According to r²SCAN+rVV10, the reaction F(g) → F(surface) on GaAs(110) slab, initially bare, with F surface coverage of 8.9 atoms per square nanometre (1.35 nm² surface cell) (remark: this method missed its lab check on metals; a rebuilt layer, which a real surface needn't reach) has a mean reaction energy (from zero up to this coverage) of -4.41 eV.
At the DD-PBE0 level, the Cl-for-O substitution in amorphous In-Zn oxide with 1 In to every 3 Zn (mean of the values at the individual sites) (remark: a learned potential made the glass; not checked against measurements; a lower hop is often missed; one hop doesn't show how mobile it is) shows a lowest single-hop barrier (charge +1, Cl moves to another place) of 1.97 eV.
At the RPBE level, a regular Al-O bond near the o-HfO₂(100)/a-Al₂O₃ interface (1.1 Å into the amorphous Al2O3 from interface 1, total charge 0, reaction: Al-O + H2 → Al-H + H-O) (remark: one path at one site in one model; may include a change elsewhere in the stack; not checked against measurements) shows a forward barrier of 0.54 eV, a reverse barrier of 0.41 eV and a reaction energy (final less initial state) of 0.12 eV.
According to r²SCAN+rVV10, a Si atom (in a molecule with no bond to the surface; bonded to 2 H and 2 N) of intact adsorbed SiH2(NHtBu)2 on β-Si3N4(0001) with 6.0 NH2 and 6.0 NH per nm² (coverage 0.67 per nm²) has a shortest bond length Si-H of 1.49 Å, a longest bond length Si-H of 1.50 Å, a bond length Si-N of 1.71 Å and a height above the adsorbate-free surface's top heavy atom of 3.1 Å.
According to PBEsol on HSE06 geometries, Zr on Si's site next to Zr on Si's site in α-quartz SiO2 (P3221) (charge +1, spin 1/2, about C1 symmetry, nucleus: Si with 4 O at 1.59 to 1.63 Å, 3.5 Å from the atom with the most spin) has a net spin on the atom (in its Voronoi cell) of 0.000 electrons.
According to r²SCAN ΔSCF on r²SCAN+rVV10 geometries, a Mo atom (bonded to 6 F, and to O of the surface) of intact adsorbed MoF6 on hydroxylated wurtzite ZnO(0001), with 5.6 bridging OH per nm² (coverage 0.92 per nm²) (remark: not checked against measurements; the slab has an unscreened polarization field; partly dissociated, with a bond stretched by over 18%; a bond of the surface opens; less sure, as electrons probably drifted into a level that the hole pulls down; less sure for a transition metal in a compound) has a core-level Mo 3d5/2 binding-energy shift (relative to Mo bonded to 6 F in gaseous MoF6) of -6.82 eV and a final-state (screening) part of the Mo 3d5/2 shift (relative to Mo bonded to 6 F in gaseous MoF6) of -2.29 eV.
According to HSE06 on r²SCAN geometries, an O atom (bonded to 1 In, 1 Ga and 2 Zn; 2.76 Å from the defect) at an O vacancy holding one H (charge +1; as H on metal; the missing O was bonded to 2 In, 1 Ga and 1 Zn; nearest metals Ga at 1.7 Å, In at 2.2 Å, In at 2.5 Å, Zn at 2.5 Å and Ga at 3.2 Å) in amorphous InGaZnO_x (In/Ga/Zn molar ratio 2/1/3) (remark: such values missed their lab check; a learned potential made the glass) has a quadrupole coupling C_Q of ¹⁷O of 2.67 MHz.
At the HSE06 level, Si on Hf's site next to Si on Hf's site in HfSiO4 (I41/amd) (charge +3, spin 3/2, about C1 symmetry, nucleus: Hf with 8 O at 2.04 to 2.33 Å, 4.05 Å from the atom with the most spin) (remark: the isotropic part lacks core polarization) shows a principal ¹⁷⁷Hf hyperfine value (smallest in size) of -8.98 MHz, a principal ¹⁷⁷Hf hyperfine value (middle in size) of -9.42 MHz and a principal ¹⁷⁷Hf hyperfine value (largest in size) of -9.89 MHz.